Compound & Space group & Case & Theory & Remark & Result \\
\hline
Co(acac)3 adsorbed on Si-terminated CoSi2(111) precovered with 2.0 N(CH3)2 per nm² & - & 1.49 nm² cell, acac: acetylacetonate & rev-vdW-DF2 & - & longest carbon-carbon bond length in the adsorbate 1.51 Å; longest intra-adsorbate Co-O bond length 1.90 Å; r(C–O) within the adsorbate 1.28 Å \\
InAl3P4 & P-43m & interstitial Pt, an ordered alloy & G0W0 from r2SCAN + r2SCAN relaxation energies & a lower state may be missing; spin-orbit coupling matters here, and is left out; less sure for a partly filled d or f shell; the host's gap may be too narrow; not converged with the cell's size; not checked against measurements & (+/0) CTL above the VBM 0.73 eV \\
Al vacancy near the interface of Si₃N₄ on the polar faces of Al₀.₂₅Ga₀.₇₅N & - & depth 5.8 Å into Al₀.₂₅Ga₀.₇₅N from interface 1 (metal-face Al₀.₂₅Ga₀.₇₅N(0001)/Si₃N₄ interface), bonded to 4 N & HISS & one site in one model; the same calculation in HSE06 missed its lab check & effective correlation energy U for defect charge q = -1 0.57 eV; effective correlation energy U for defect charge q = -2 0.49 eV \\
Rh(100) with adsorbed CCCHCHCO & - & - & rev-vdW-DF2 & - & adsorbate net charge from Bader charge analysis -1.03 e; adsorption-induced work function change at a coverage of one adsorbate per 1.16 nm² -0.31 eV; highest adsorbate normal-mode frequency (harmonic approximation) 3032 cm-1 \\
Si(100)-(2×1) with 0.5 ML NH₂ and 0.5 ML H (one of each on every dimer, NH₂ all on one side of the row) & - & band of the Si-N stretch of NH2 bonded to Si (3 modes per cell) at the reacting site after the step N-H* + MoO2Cl2 → N-MoO2Cl* + HCl, A_cell = 1.2 nm² & rev-vdW-DF2 & not checked against measurements; the product may have lower forms & out-of-plane IR intensity per cell 5.1 km/mol \\
a-In-Ga-O (cation ratio In:Ga = 1:2) & - & O atom (bonded to 1 In and 2 Ga at 1.86 to 2.19 Å), quenched structure 5, no defects & r²SCAN & such values missed their lab check; a learned potential made the glass & ¹⁷O quadrupole coupling C_Q (eQV_zz/h) 6.15 MHz; quadrupolar asymmetry 0.13 \\
ZrHfO₄ & Pc, No. 7 & complex formed by substitutional Sc on the Hf site and substitutional Ti on the Hf site (ScHf–TiHf), polar orthorhombic phase, Hf and Zr in alternate (001) planes, charge 0, spin 1/2, about C1 symmetry, nucleus: O with 1 Sc at 2.16 Å, 1 Ti at 2.16 Å, 1 Zr at 2.28 Å and 2 O at 2.40 to 2.48 Å, with the most spin & r2SCAN on HSE06 geometries & a lower, rearranged state exists & ¹⁷O quadrupole coupling constant -11.5 MHz; site spin magnetisation (Voronoi-cell integration) 0.715 electrons \\
hydrogenated amorphous silicon carbide (a-SiC:H, 42 at.% H, Si₄₀C₄₄H₆₀ cell) & - & reaction Si-H + CH3OH → Si-OCH3 + H2 of one molecule with one Si-H bond, for one typical Si–H bond of length 1.48 Å, with Si bound to 1 H and 3 C and the departing H bound to 1 Si & PBE0-D3(BJ) on r2SCAN+rVV10 geometries & not checked against measurements; the glass is a bond-switching model & initial-state energy (molecule next to the bond) referenced to the free gas and the bare glass -0.06 eV \\
gas-phase proton-transfer reaction Hf(OH)₃I + H₂O → Hf(OH)₄ + HI & - & - & ωB97X-D3(BJ) & - & ΔS of reaction at 1 bar and 298 K 11.6 J/(mol K); ZPE correction to ΔH_rxn -14.6 kJ mol⁻¹ \\
hydroxylated hexagonal La₂O₃(0001) surface at a coverage of 10.0 OH nm⁻² & - & F atom (bonded to La of the surface; accepting 3 H bonds from O) of reacted F2 (split into 2 × F (on La)), areal coverage of 0.83 per square nanometer & r2SCAN+rVV10 & one of several forms of this termination; the surface is metastable, as it has a lower form; other products may be lower & bond length between adsorbate F and surface La 2.36 Å; length of the shortest hydrogen bond accepted from O (H to acceptor) 1.82 Å; vertical distance above the highest heavy atom of the adsorbate-free surface 0.7 Å \\
monoclinic HfO₂ & P2₁/c, No. 14 & complex formed by substitutional Sr on the Hf site and the O vacancy (SrHf–VO), lowest-energy structure taken separately for each charge & DD-r2SCAN & not checked against measurements & (−/2−) CTL above the VBM 5.49 eV; ∂(ε(-1/-2) − E_VBM)/∂P 17 meV/GPa; d(EC − ET)/dp, -1/-2 level -9 meV/GPa \\
2-atom Re cluster on the bare GaN(101̄0) surface & - & most favorable stacked or standing-up configuration & r2SCAN+rVV10 & - & min. d(Re–Re), intracluster 2.16 Å; d_min(N_surf) 2.12 Å; qB(cluster) 0.50 e; net spin magnetization of the cluster by Hirshfeld partitioning 1.9 μB; adhesion energy of the cluster to the support, without cluster relaxation energy (positive = attractive) 4.63 eV \\
N diffusion along the coherent interface of Ir(111) with Ru(0001) & - & 1:1 coincidence cell, rotation angle 0°, Ru strained by 0.5% and 0.5% & RPBE & the same calculation in r2SCAN missed its lab check; an idealized interface & substitutional N energy relative to the most stable N site there 0.98 eV; energy penalty for interstitial occupancy by N relative to its most stable state there 0.00 eV \\
alpha-quartz SiO₂ & - & complex formed by substitutional C on the O site and Li at an interstitial site (C_O–Liᵢ), M_tot = 1 μ_B at q = +2, M_tot = 2 μ_B at q = +1, metastable state at q = +2 & DD-r2SCAN & one charge is never the lowest (negative U); it has rearranged away from the named sites; the pair isn't bound at some charges & mass-weighted atomic displacement between the relaxed +2 and +1 charge states 5.73 amu^½ Å; maximum displacement of any atom between the q = +2 and q = +1 geometries 1.74 Å \\
a-In-Zn-O (cation ratio In:Zn = 1:3) & - & O atom (bonded to 1 In and 3 Zn; 3.53 Å from the defect) at interstitial H (charge -1; as H on metal; nearest metals Zn at 1.6 Å, In at 1.9 Å, Zn at 2.7 Å, Zn at 3.0 Å and Zn at 3.1 Å) & HSE06 on r2SCAN geometries & such values missed their lab check; a learned potential made the glass; usually not the lowest form at this charge & ¹⁷O quadrupole coupling C_Q (eQV_zz/h) -2.10 MHz \\
initially clean Al(111) with 7.3 Cl atoms added per nm² & - & recoil ejection of AlCl from the surface, kick along the outward normal to the group fragment of 1 Al and 1 Cl as a whole with ligands that it shared with its neighbours, which has 8 Al-Al and 1 Cl-Al bonds to the surface and whose Al lies 5.72 Å below the highest atom, 0.83 nm² cell at 0 K & r²SCAN & - & mean d_Al-Al to the surface prior to the kick 2.83 Å; interatomic distance in the Cl–Al bond to the surface before momentum transfer 2.35 Å; Al-Cl bond length within the group before the kick 2.36 Å; net Bader (AIM) charge on the group in the pre-recoil state -0.47 e; QTAIM charge of the kicked Al atom prior to the kick 0.41 e; mean Bader charge on the bonded Al neighbors before the kick 0.10 e \\